Simulation summary

Calculations on a neutral Sr interstitial in Sr8ZnBi5 [I-4] (28-atom cell) with HSE03 (remark: doubtful: a label or description may not fit the structure that was computed) yield a DOS near EF (about ±0.4 eV) of 0.328 states/eV per atom.

Calculations on a neutral magnesium vacancy (V_Mg) (next to 5 Au and 8 Mg) in Au2ZrMg3 [Pmc21] (simulation box of 24 atoms) with HSE06 yield a DOS near EF (about ±0.4 eV) of 0.426 states/eV per atom.

With r2SCAN+rVV10, we obtain for Ni3GeSi2 [P21/m] a DOS near EF (about ±0.4 eV) of 0.292 states/eV per atom.

Calculations on a palladium substitutional on cobalt (Pd_Co) in Al3Co2Si [Fd-3m] (sublattice concentration 1/8) with BEEF-vdW yield a DOS near EF (about ±0.4 eV) of 0.395 states/eV per atom.

Calculations on a neutral Nb-on-Y antisite in Y2TiNbGe2 [P-4m2] (24-atom cell) with r2SCAN yield a DOS near EF (about ±0.4 eV) of 0.714 states/eV per atom.

Calculations on a neutral Te-on-P antisite in La4GePTe2 [P2/m] (32-atom cell) with HSE06 yield a DOS near EF (about ±0.4 eV) of 0.291 states/eV per atom.

Calculations on an arsenic substitutional on antimony (As_Sb) in Ti6CSb [R-3] (sublattice concentration 1/4) with SG4 yield a DOS near EF (about ±0.4 eV) of 0.845 states/eV per atom.

With PBEsol, we obtain for a zinc substitutional on palladium (Zn_Pd) (next to 12 Cu) in Cu7Pd3 [P-1] (sublattice concentration 1/9) a DOS near EF (about ±0.4 eV) of 0.341 states/eV per atom.